DFT results

| Compound | Space group | System | Method | Remark | Result |
|---|---|---|---|---|---|
| LaSnSbS₆ | P312, trigonal | - | MACE-MPA-0 (machine-learned potential) | - | incompressibility 54 GPa |
| NaAcTe2 | R-3m | - | DFT (r2SCAN) | - | mean clamped-ion dielectric constant 5.809; directionally averaged long-wavelength refractive index 2.410; birefringence Δn (ne − no) -0.210 |
| C40 TaGe₂ | - | at 10 gigapascals | DFT (PBEsol) | - | density of states N(E) averaged over approximately EF ± 0.2 eV 0.364 states/eV per atom |
| Ba₃GeO₅ | P-43m, cubic | - | rigid-ion Morse (force field) | - | incompressibility 57 GPa |
| Cs4Li4Te3Se | I4mm | - | DFT (r2SCAN) | - | calculated band gap 2.69 eV |
| MgFeF₆ | R-3, rhombohedral | under biaxial strain of +2.4% in the (0001) plane, other dimensions fixed | DFT (PBEsol) | without LO-TO splitting | highest-frequency Γ mode without LO–TO splitting 616 cm^-1 |
| trigonal BaSi2 | P-3m1 | -1.5% biaxial strain in the (11-20) plane | SCAN+rVV10 | - | density of states N(E) averaged over approximately EF ± 0.2 eV 0.295 states/eV per atom |
| HBr phase III | Cmc2₁, orthorhombic | at 0.5 gigapascals | r2SCAN+D3(BJ) | - | softest optical mode frequency at q = 0 (negative if unstable) 51.14 cm^-1 |
| Cd4HgTe5 | I-4 | - | DFT (r2SCAN) | - | a 10.37 Å; c lattice constant 6.560 Å; density ρ 6.061 g/cm3; avg. NN distance rNN 2.839 Å |
| Pb3CdTeS3 | Pmmm | - | hybrid DFT (HSE06) | doubtful: the cell and its end members may not have kept one structure | excess enthalpy over a mechanical mixture of Pmmm Pb₃CdS₄ and Pmmm Pb₃CdTe₄ 66.95 meV per atom |
| FeCo₂AlC | P4/mmm, tetragonal | +2% (100) biaxial strain | DFT (r2SCAN) | without LO-TO splitting | highest-frequency Γ mode without LO–TO splitting 701 cm^-1 |
| SrPtAl | P-62m, hexagonal | at the lattice parameters of CaPtAl | HSE12s | - | density of states N(E) averaged over approximately EF ± 0.2 eV 0.399 states/eV per atom |
| Pb₂SnS₃ | Immm, orthorhombic | - | hybrid DFT (HSE06) | - | cell volume per atom 25.9 Å^3/atom |
| Al₅P₂As₂Bi | R3m, rhombohedral | - | r2SCAN+D3(BJ)-ATM | - | cell volume per atom 23.2 Å^3/atom |
| HfTa3C4 | Cmmm | - | DFT (PBEsol) | - | softest optical mode frequency at q = 0 (negative if unstable) 93.08 cm^-1; electron-phonon coupling strength λ 0.616; mean free path of electrons at 300 K 5.607 nm |
| Li3NbO4 | I4/mmm | -1.5% biaxial strain in the (110) plane | DFT (r2SCAN) | - | softest optical mode frequency at q = 0 (negative if unstable) -100.9 cm^-1; mean clamped-ion dielectric constant 4.544; directionally averaged long-wavelength refractive index 2.132 |